DFT results

formula  space group  system  functional  result
GaAl$_{2}$As$_{2}$Sb  Imm2  -  DFT (r2SCAN)  energy of formation -0.45 eV per atom
SC16 GaAs  Pa$\bar{3}$  calcium on the gallium site, on 1 of 16 sublattice sites  PET-MAD-S 1.6 (machine-learned potential)  substitution energy -0.78 eV
ordered Ga$_{0.5}$Al$_{0.25}$In$_{0.25}$As$_{0.75}$Sb$_{0.25}$  Cm  -  PET-MAD-S 1.6 (machine-learned potential)  energy of mixing from Ga2Al2As3Sb and Ga2In2As3Sb in the Cmm2 structure 5.819 meV/atom
ordered Cs$_{0.25}$K$_{0.25}$Na$_{2.5}$As  C2/m  -  DFT-PBEsol  volume 31.6 Å³ per atom
Al$_{5}$AsSe$_{4}$  Immm  -  DFT-PBEsol  calculated band gap 0.00 eV
ordered Ba$_{1.75}$Sr$_{0.25}$GeAs$_{2}$  P1  -  hybrid DFT (HSE06)  calculated band gap 0.96 eV
Sr$_{2}$Cu$_{3}$InGe$_{4}$  P$\bar{4}$m2  mercury on the indium site, on 1 of 4 sublattice sites  DFT-PBEsol  substitution energy 0.18 eV
ScAu$_{4}$  I4/m  (001) facet, 6.0 Å slab  PET-OMat-S (machine-learned potential)  surface energy 1.20 J/m²